Within RPBE on r²SCAN geometries, vacancy-mediated migration of hafnium in cubic Mo3Si [Pm-3n] (replacing molybdenum, with a molybdenum-site vacancy as its partner) (remark: not checked against measurements) is found to have a binding energy of the solute–vacancy pair (positive values mean binding) of 0.56 eV.
Vacancy-mediated migration of tungsten in cubic Mo3Al [Pm-3n] (replacing molybdenum, with a molybdenum-site vacancy as its partner) was studied in RPBE on r²SCAN geometries (remark: not checked against measurements), where its binding energy of the solute–vacancy pair (positive values mean binding) equals 0.01 eV.
Co migration by the vacancy mechanism in PtAl2 [Fm-3m] (on Al's site, paired with a vacancy of Al) was studied in PBEsol on r²SCAN geometries (remark: not checked against measurements), where its binding energy of the solute–vacancy pair (positive values mean binding) equals 0.35 eV.
Vacancy-mediated migration of yttrium in hexagonal Re [P6_3/mmc] (replacing rhenium, with a rhenium-site vacancy as its partner) was studied in RPBE on r²SCAN geometries (remark: not checked against measurements; may not be converged with the cell's size), where its binding energy of the solute–vacancy pair (positive values mean binding) equals 1.24 eV.
Vacancy-mediated migration of lanthanum in hexagonal Ti2AlC [P6_3/mmc] (replacing aluminum, with an aluminum-site vacancy as its partner) was studied in RPBE on r²SCAN geometries (remark: not checked against measurements), where its binding energy of the solute–vacancy pair (positive values mean binding) equals 0.29 eV.
Vacancy-mediated migration of vanadium in hexagonal TaB2 [P6/mmm] (replacing tantalum, with a tantalum-site vacancy as its partner) was studied in RPBE on r²SCAN geometries (remark: not checked against measurements), where its binding energy of the solute–vacancy pair (positive values mean binding) equals -0.03 eV.
Vacancy-mediated migration of hafnium in orthorhombic TiSi2 [Cmcm] (substituting for Ti, with an Ti vacancy partner, cell setting a < c < b) was studied in r2SCAN (remark: not checked against measurements), where its binding energy of the solute–vacancy pair (positive values mean binding) equals 0.05 eV.
Within optB86b-vdW on r²SCAN geometries, vacancy-mediated migration of cadmium in hexagonal TaN [P-6m2] (replacing nitrogen, with a nitrogen-site vacancy as its partner) (remark: not checked against measurements; may not be converged with the cell's size; a structure wasn't relaxed in its final electronic state; the host rearranges differently round the pair and the lone vacancy) is found to have a binding energy of the solute–vacancy pair (positive values mean binding) of 0.87 eV.
Within optB86b-vdW on r²SCAN geometries, vacancy-mediated migration of iron in hexagonal Ti2AlN [P6_3/mmc] (replacing aluminum, with an aluminum-site vacancy as its partner) (remark: not checked against measurements) is found to have a binding energy of the solute–vacancy pair (positive values mean binding) of -0.05 eV.
Within RPBE on r²SCAN geometries, vacancy-mediated migration of chromium in hexagonal TiB2 [P6/mmm] (replacing titanium, with a titanium-site vacancy as its partner) (remark: not checked against measurements; may not be converged with the cell's size) is found to have a binding energy of the solute–vacancy pair (positive values mean binding) of 0.43 eV.
Within optB86b-vdW on r²SCAN geometries, vacancy-mediated migration of tantalum in cubic HfC [Fm-3m] (replacing hafnium, with a hafnium-site vacancy as its partner) (remark: not checked against measurements) is found to have a binding energy of the solute–vacancy pair (positive values mean binding) of 0.18 eV.
Vacancy-mediated migration of zirconium in orthorhombic TiSi [Pnma] (replacing titanium, paired with a titanium vacancy, with b < c < a) was studied in r2SCAN (remark: not checked against measurements), where its binding energy of the solute–vacancy pair (positive values mean binding) equals 0.05 eV.
Vacancy-mediated migration of lithium in tetragonal Ru2Al3 [I4/mmm] (replacing ruthenium, with a ruthenium-site vacancy as its partner) was studied in optB86b-vdW on r²SCAN geometries (remark: not checked against measurements), where its binding energy of the solute–vacancy pair (positive values mean binding) equals 0.39 eV.
Within r2SCAN, vacancy-mediated migration of potassium in tetragonal IrO2 [P4_2/mnm] (replacing iridium, with an iridium-site vacancy as its partner) (remark: not checked against measurements; a structure wasn't relaxed in its final electronic state; the host rearranges differently round the pair and the lone vacancy) is found to have a binding energy of the solute–vacancy pair (positive values mean binding) of 0.79 eV.
Ga migration by the vacancy mechanism in AuAl2 [Fm-3m] (on Al's site, paired with a vacancy of Al) was studied in r2SCAN (remark: not checked against measurements), where its binding energy of the solute–vacancy pair (positive values mean binding) equals 0.09 eV.
Within PBEsol on r²SCAN geometries, Fe migration by the vacancy mechanism in ScAl [Pm-3m] (on Sc's site, paired with a vacancy of Sc) (remark: not checked against measurements; may not be converged with the cell's size) is found to have a binding energy of the solute–vacancy pair (positive values mean binding) of 0.19 eV.
Nb migration by the vacancy mechanism in Ti3SiC2 [P63/mmc] (on Si's site, paired with a vacancy of Si) was studied in RPBE on r²SCAN geometries (remark: not checked against measurements), where its binding energy of the solute–vacancy pair (positive values mean binding) equals -0.03 eV.
Vacancy-mediated migration of chromium in hexagonal MoP [P-6m2] (replacing molybdenum, with a molybdenum-site vacancy as its partner) was studied in PBEsol on r²SCAN geometries (remark: not checked against measurements), where its binding energy of the solute–vacancy pair (positive values mean binding) equals 0.02 eV.
Vacancy-mediated migration of gold in hexagonal NbN [P-6m2] (replacing niobium, with a niobium-site vacancy as its partner) was studied in RPBE on r²SCAN geometries (remark: not checked against measurements), where its binding energy of the solute–vacancy pair (positive values mean binding) equals 0.36 eV.
Vacancy-mediated migration of tungsten in tetragonal NbAl3 [I4/mmm] (starting from W_Al + V_Al, lowest-energy pair with W moved to the Nb site) was studied in r2SCAN (remark: not checked against measurements; the host rearranges differently round the pair and the lone vacancy), where its binding energy of the solute–vacancy pair (positive values mean binding) equals 0.77 eV.
Within r2SCAN, vacancy-mediated migration of iron in hexagonal Pd2Si [P-62m] (replacing palladium, with a palladium-site vacancy as its partner) (remark: not checked against measurements) is found to have a binding energy of the solute–vacancy pair (positive values mean binding) of 0.03 eV.
Re migration by the vacancy mechanism in MoSi2 [I4/mmm] (on Mo's site, paired with a vacancy of Mo) was studied in r2SCAN (remark: not checked against measurements; may not be converged with the cell's size; a structure wasn't relaxed in its final electronic state), where its binding energy of the solute–vacancy pair (positive values mean binding) equals 0.15 eV.
Within optB86b-vdW on r²SCAN geometries, vacancy-mediated migration of iron in hexagonal TaSi2 [P6_222] (replacing tantalum, with a tantalum-site vacancy as its partner) (remark: not checked against measurements) is found to have a binding energy of the solute–vacancy pair (positive values mean binding) of 0.22 eV.
Vacancy-mediated migration of cadmium in cubic IrAl [Pm-3m] (replacing iridium, with an iridium-site vacancy as its partner) was studied in r2SCAN (remark: not checked against measurements; the ideal crystal is unstable in this method), where its binding energy of the solute–vacancy pair (positive values mean binding) equals 0.10 eV.